Computed values

Task: estimate the DFT (LDA) result for YPd4Cu2Si (R-3m) (+1.5% biaxial strain in the (0001) plane, other dimensions held).
Answer: DOS near E$_F$ (about ±0.2 eV) 0.479 states/eV per atom

Task: estimate the DFT-PBEsol result for trigonal Mg$_6$STe$_5$ (P3m1).
Answer: E$_{form}$ -0.89 eV/atom

Q: What does Stillinger-Weber (force field) give for monoclinic Cd$_4$ZnHgSe$_5$Te (Cm) (+3% [001] uniaxial strain, lateral dimensions fixed)?
A: The E$_{strained}$ − E$_{unstrained}$ is 6.820 meV per atom and the uniaxial normal stress (compression negative) is 2.579 GPa.

Q: What does PBEsol+SOC give for monoclinic intermetallic Fe$_3$Pd$_8$ (C2/m)?
A: The DOS near E$_F$ (about ±0.4 eV) is 0.891 states/eV per atom, the largest atomic spin magnetic moment is 3.233 μ_B and the magnitude of the largest atomic orbital magnetic moment is 0.075 μ_B.

Task: estimate the GLLB-SC result for tetragonal magnesium cadmium mercury telluride (Mg$_2$CdHgTe$_4$) (I$\bar{4}$) ((001) in-plane biaxial strain of +3%, no out-of-plane cell relaxation).
Answer: conduction-band effective mass 0.15 m_0

Q: What does DFT (r2SCAN) give for La2NiGaO6 (C2/m) (spins alternating (110) planes)?
A: The average volume per atom is 11.6 Å³/atom.

Task: estimate the mBJ result for titanite-type CaSi$_2$O$_5$.
Answer: conduction-band effective mass 0.52 m_0

Q: What does DFT-PBEsol give for Au9InSn2 (P-6m2) (+3% biaxial strain in the (0001) plane, other dimensions held) (remark: doubtful)?
A: The E$_{strained}$ − E$_{unstrained}$ is 18.90 meV per atom.

Task: estimate the DFT (r2SCAN) result for SrTaNO2 (Pmc21) (remark: doubtful: two programs disagree under PBEsol).
Answer: reflectance at 589 nm 22.03 % and optical extinction coefficient at a wavelength of 193 nm 1.326

Task: estimate the PET-OMAD-S (machine-learned potential) result for In2SnTe (Pmn21).
Answer: E$_{form}$ -0.08 eV/atom

Q: What does HSE06+D3 give for orthorhombic CSe$_2$ (carbon diselenide) (Cmce) (pressurized to 2 GPa)?
A: The H − H(P42/mnm) is -29.40 meV per atom.

Q: What does BEEF-vdW give for tetragonal intermetallic TiPt$_9$Cu$_2$ (I4/mmm) (I4/mmm ordered phase, 67% dissimilar pairs)?
A: The DOS near E$_F$ (about ±0.4 eV) is 0.915 states/eV per atom.

Task: estimate the hybrid DFT (HSE06) result for trigonal Ge$_2$Ga$_2$S$_5$ (P$\bar{3}$m1) ((0001) biaxial strain, ε = -1.2%).
Answer: DOS near E$_F$ (about ±0.2 eV) 0.075 states/eV per atom

Task: estimate the DD-r2SCANH result for rhombohedral BaTl$_2$Se$_2$O$_8$ (R$\bar{3}$m).
Answer: calculated direct band gap 7.054 eV

Task: estimate the DFT-PBEsol result for monoclinic intermetallic NiAgSn$_2$ (P2$_1$/m).
Answer: frequency of the lowest Γ-point optical mode (negative values denote imaginary frequencies) 60.81 cm-1

Task: estimate the DFT (LDA) result for SnS2 (Fd-3m).
Answer: conduction-band effective mass 0.42 m_0